HSE06 gives a nitrogen dopant on an oxygen site (N_O) (next to 1 H and 1 Se) in triclinic KHSeO₃ (potassium hydrogen selenite) in P1̄ (substituted fraction x = 1/12) a unit cell dimension a of 5.179 Å, a unit-cell edge length b of 5.775 Å, a lattice parameter c of 6.808 Å, a mean dopant–neighbour distance over the 2 closest atoms of 1.787 Å and a volume change per atom of 1.612 %.
r2SCAN gives Sn substituting for Ga (site 2 of 3) in La2CuGa4Al3 in C222 (1 in 12) a unit cell dimension a of 6.171 Å, a unit-cell edge length b of 6.226 Å, a lattice parameter c of 10.54 Å, a mean dopant–neighbour distance over the 4 closest atoms of 2.721 Å and a volume change per atom of 1.766 %.
HSE06 predicts that tetragonal Tl₂PtCl₄Br₂ in I4/mmm has a unit cell dimension a of 7.188 Å, a lattice parameter c of 10.22 Å, a ρ of 5.698 g cm⁻³, a mean NN distance of 2.635 Å and a shortest nearest-neighbor distance of 2.320 Å.
PBEsol gives a mercury dopant on an aluminum site (Hg_Al) in trigonal CoAgAl₂ in P3̄m1 (substituted fraction x = 1/18) a unit cell dimension a of 2.830 Å, a lattice parameter c of 8.182 Å, a mean dopant–neighbour distance over the 3 closest atoms of 2.615 Å and a volume change per atom of 1.200 %.